{"compound": "gas-phase reaction Al(SMe)3 → Al(SMe)2 + SMe", "method": "a collision-limit estimate on r²SCAN-D4//PBE0-D3(BJ)", "remark": "not checked against measurements", "common logarithm of an upper bound on the high-pressure-limit rate constant in s⁻¹ at 200 °C": -19.2, "common logarithm of an upper bound on the high-pressure-limit rate constant in s⁻¹ at 300 °C": -12.4, "common logarithm of an upper bound on the high-pressure-limit rate constant in s⁻¹ at 400 °C": -7.6}